Calculated properties

1. Ba2PTaO6 in P4/mmm: DFT-PBEsol volume 13.3 Å³/atom
2. YScInN3 in P-3m1, ordered P-3m1 structure with 0% unlike-atom pairs: DFT-PBEsol volume 12.6 Å³/atom
3. spinel iron chromium sulfide, -1.5% (001) biaxial strain: DFT-PBE (remark: not the ground state) theoretical electronic band gap 0.00 eV
4. ordered In0.25Ga0.25Al0.5N in I-4, at 10 GPa: DFT-PBEsol lowest optical phonon frequency at Γ (imaginary shown as negative) 175.1 cm-1, ε_∞ (isotropic average) 5.500
5. TaPt3S6Se2 in P2/m, -2% (100) biaxial strain: PBE+D3(BJ) (remark: doubtful: the average over energy may be far from the value at the Fermi level itself, and can even change the other way) electronic density of states near the Fermi level (within about 0.4 eV) 0.316 states/eV per atom
6. AlB4Sb5 in R3m: DFT-PBEsol volume 19.8 Å³/atom
7. YSc2In2N5 in Immm: GLLB-SC average electron effective mass 0.73 m₀
8. Na2PtZn in P4/mmm: DFT-PBEsol electronic density of states near the Fermi level (within about 0.2 eV) 0.265 states/eV per atom
9. Ta3Al3C5 in P63/mmc: DFT-PBE electronic density of states near the Fermi level (within about 0.4 eV) 0.256 states/eV per atom
10. Cr4OSe3Cl4 in Pmm2, keeping the Cr4OS3Cl4 lattice: HSEsol highest spin moment of any atom 3.165 μ_B
11. VO2 in I4/mmm: DFT-r2SCAN electronic density of states near the Fermi level (within about 0.4 eV) 0.305 states/eV per atom, spin polarization ratio near the Fermi energy 98.44 %, elastic stiffness constant C11 81.23 GPa, elastic stiffness constant C12 83.55 GPa, elastic stiffness constant C13 82.32 GPa, elastic stiffness constant C33 132.0 GPa
12. AgScF4 in R-3m: rev-vdW-DF2 (remark: doubtful: it includes the strain energy of another functional's geometry) ΔE_f -2.97 eV atom⁻¹